Computed values

- LuPO4 (space group I41/a), (001) surface, 13.7 Å film: LDA ionization potential (IP) 7.59 eV
- Ti<sub>2</sub>Pt<sub>2</sub>InBi(110) slab (space group I-42d), film thickness 4.4 Å: HISS ionization potential (IP) 4.34 eV
- monazite-type strontium selenate(001) slab, film thickness 6.9 Å: HSE ionization potential (IP) 8.70 eV
- barium zinc oxysulfide (BaZnOS) (space group Pca2<sub>1</sub>), (100) surface plane, film thickness 15.6 Å: r2SCAN+D4 ionization potential (IP) 4.39 eV
- PbClI (space group P4/nmm), (100) surface, 14.2 Å film: LDA ionization potential (IP) 6.39 eV
- ZnVO3 (space group P-1), (001) surface, 15.0 Å film: vdW-DF-C09 ionization potential (IP) 4.35 eV
- KIrS<sub>2</sub>(11-20) slab (space group P-3m1), film thickness 14.7 Å: r²SCAN ionization potential (IP) 3.46 eV
- In2AlPAs2 (space group I-4m2), (100) surface, 8.3 Å film: TPSS ionization potential (IP) 5.12 eV
- AlB<sub>2</sub>PAs<sub>2</sub>(100) slab (space group Imm2), film thickness 3.5 Å: HSE ionization potential (IP) 6.04 eV
- Rb<sub>2</sub>HgGeSe<sub>4</sub>, (001) film, ~14 Å thick, indexed on the ordered crystal's axes, outermost Se replaced by Te: N12 (remark: doubtful: the cells may differ in a second way, such as a distortion that only some of them made, so their differences needn't come from the stated change) ionization potential (IP) 4.13 eV
- PtPd3Se8 (space group C2/m), sheet, 1 layer: rVV10 ionization potential (IP) 5.63 eV
- Ca<sub>4</sub>N<sub>2</sub>ClI(11-20) slab (space group R-3m), film thickness 5.5 Å: GGA-PBEsol ionization potential (IP) 3.01 eV
- Pb<sub>4</sub>GeTe<sub>5</sub>(11-20) slab (space group R-3m), film thickness 6.7 Å: HLE16 ionization potential (IP) 5.12 eV
- CdAl<sub>4</sub>As<sub>4</sub>Se(11-20) slab (space group R3m), film thickness 8.1 Å: LDA ionization potential (IP) 5.65 eV
- HfSe3, sheet: r²SCAN ionization potential (IP) 5.59 eV
- orthorhombic antimony trisulfide, sheet, 2L: LDA ionization potential (IP) 5.65 eV